{"formula": "B2 VFe", "case": "(110) slab, 8.0 Å film", "xc": "PBEsol", "specific surface energy [J/m²]": 2.67}
{"formula": "orthorhombic nickel monogermanide", "sg": "Pnma, orthorhombic", "case": "(100) slab, 10.6 Å film", "xc": "PBE", "remark": "doubtful: it includes the strain energy of another functional's geometry", "specific surface energy [J/m²]": 1.65}
{"formula": "InAlPAs", "sg": "R3m", "case": "neutral As interstitial, under -1.5% of biaxial strain in the (0001) plane (on the ordered crystal's own axes), 28-atom cell, from the pure elements", "xc": "PBEsol", "formation energy [eV]": 2.56}
{"formula": "SrSe2", "sg": "I4/mcm, tetragonal", "case": "neutral V_{Se} defect, 24-atom cell", "xc": "HSE06", "theoretical largest spacing between adjacent energy levels near the Fermi level [eV]": 1.274, "theoretical HOMO-LUMO energy gap ΔEHL [eV]": 1.274}
{"formula": "Ge2As2Te5", "sg": "P-3m1, trigonal", "xc": "rev-vdW-DF2", "cell length a [Å]": 4.150, "cell parameter along the c axis [Å]": 16.65, "experiment": "a = 4.084, c = 17.01 Å (trigonal)"}
{"formula": "ordered Ba0.25Sr0.75Cl2", "sg": "Pm-3m, cubic", "xc": "LDA", "longitudinal wave velocity of the polycrystalline aggregate [km/s]": 4.307, "transverse elastic wave velocity in the polycrystal [km/s]": 2.093, "elastic-constant Debye temperature TD [K]": 232.2}
{"formula": "ordered Sn0.25Ge0.5Si0.25O2", "sg": "Pm, monoclinic", "xc": "HSE06@PBE", "theoretical band gap [eV]": 3.21}
{"formula": "Sn3Si5", "sg": "P-43m", "xc": "GFN1-xTB (tight binding)", "arithmetic mean of the Voigt and Reuss shear moduli [GPa]": 25.41, "E_VRH [GPa]": 68.27, "highest Gamma-point phonon wavenumber of the calculated cell [cm^-1]": 436.2, "ΔE_mix vs. Fd-3m Si and Fd-3m Sn [meV/atom]": 145.1, "isotropic Poisson ratio (VRH)": 0.343, "Vickers hardness (empirical model) [GPa]": 3.837}